Simulation summary

crystal, system, functional, minimum O-Ti distance between adsorbate O and surface Ti [Å]
adsorbed H2O on clean TiN(100), "coverage 0.86 × 10¹⁴ cm⁻², molecular state", vdW-DF2, 2.36